DFT results

According to DFT-PBEsol, Ga-doped m-ZrO2 (P21/c), 12.5 cat% Ga, with 3.12% compensating O vacancies (clamped to the polar phase's (001) plane at 0% biaxial strain, in its own lowest orientation, one quasi-random Zr28Ga4O62 cell) (remark: not checked against measurements; the polar phase is strongly distorted) has a ΔE relative to the polar Pca2_1 film of -22.4 meV per formula unit.